a-Y2Si2O7, reaction Si-O + NH3 → Si-NH2 + H-O of one molecule with one Si-O bond, attack on Si bonded to 4 O, cleaving one typical 1.67 Å bond to O that bridges 2 Si at 123° / PBE0-D3(BJ) on r²SCAN+rVV10 geometries (remark: not checked against measurements; a learned potential made the glass; other bonds change too; the search is unsure in glasses with a metal) / energy of the unreacted molecule adjacent to the bond vs. the isolated molecule and guest-free glass: 1.98 eV
W(110) with 0.5 ML O in threefold hollows, (2×1), recoil ejection of O from the surface, kick 50° from the outward normal at a random open azimuth to the outermost O, which has 3 O-W bonds to the surface, 1.13 nm² cell at 0 K / r²SCAN molecular dynamics (remark: this method missed its lab check on differences between elements' cohesive energies) / threshold recoil energy: 8.74 eV / minimum recoil energy for ejection over the removal energy at frozen geometry: 1.18